DFT results

1. Ag2HgGeTe3S (Cm): r2SCAN+rVV10 computed minimum vertical band gap in the presence of SOC 0.25 eV
2. TlBF4 (Pnma): r²SCAN computed minimum vertical band gap in the presence of SOC 5.92 eV